Simulation summary

According to DD-PBE0, F_O in a-InGaZnO4 (at an O site originally bonded to Ga at 1.84 Å, Ga at 1.88 Å, Zn at 2.03 Å) (remark: a learned potential made the glass; not checked against measurements; one site in one model) has an O vacancy filling energy relative to ½F2 (q = 0 empty, q = +1 filled, E_F at the CBM, negative if exothermic) of -3.75 eV and an O vacancy filling energy relative to ½F2 (q = +2 empty, q = +1 filled, E_F at the CBM, negative if exothermic) of -4.68 eV.